Calculated properties

OH-terminated m-HfO₂(001) (7.6 bridging OH nm⁻²), surface O atom (bonded to Mo of the adsorbate; 4.3 Å above the adsorbate-free surface's top heavy atom) beside reacted MoF6 (split into F5MoO (with O from the slab, on Hf) and F (on Hf)), coverage 0.95 per nm² / r2SCAN on r2SCAN+rVV10 geometries (remark: other products may be lower; less sure, as electrons probably drifted into a level that the hole pulls down) / atoms-in-molecules (AIM) charge on O with the core vacancy present and its charge counted: -0.43 e